r2SCAN+rVV10 gives the reaction O-GeCl3* + H2O → O-GeCl2(OH)* + HCl (co-reactant's ligand exchange; following O-H* + GeCl4 → O-GeCl3* + HCl; the grafted Ge is bonded to one O of the surface) on (101)-oriented alpha-cristobalite SiO2 with a silanol number of 4.9 OH/nm2 (all single silanols) (cell area 1.63 nm²) (remark: so low a frequency is only rough) a TS imaginary frequency (lower bound) of 172 cm-1. r2SCAN+rVV10 gives the reaction O-H* + SiMe(NMe2)3 → O-SiMe(NMe2)2* + HNMe2 (first ligand exchange) on (0001) surface of α-Al2O3, hydroxylated with 15.3 bridging OH per nm² (cell area 1.37 nm²) (remark: so low a frequency is only rough) a TS imaginary frequency (lower bound) of 51 cm-1. r2SCAN+rVV10 predicts that the etch step *AsH + HCl(g) → Cl (on 1 In) + *AsH-H (HCl splitting its H-Cl bond; once the site has reacted with 1 HCl) on bare In0.5Ga0.5As(110) slab (cell area 1.46 nm²) (remark: the alloy is an ordered stand-in; so low a frequency is only rough) has a TS imaginary frequency (lower bound) of 98 cm-1.